Simulation summary

Within DFT-PBEsol, ZnCdHgSe₃ (Imm2) is found to have a Voigt–Reuss–Hill shear modulus of 17.83 GPa, an E_VRH of 48.35 GPa, a polycrystalline Poisson's ratio ν (Hill average) of 0.355, a longitudinal sound speed in the polycrystalline material of 3.512 km s⁻¹, a transverse elastic wave velocity in the polycrystal of 1.663 km s⁻¹ and a Debye temperature from elastic constants of 187.1 K. Within DFT-PBEsol, ordered Cs₀.₅K₂.₅P (P3m1) (in the unit cell of RbK₅P₂) is found to have a Voigt–Reuss–Hill shear modulus of 6.46 GPa, an E_VRH of 17.17 GPa, a C11 of 25.89 GPa, a C12 of 15.71 GPa and a C13 of 7.30 GPa.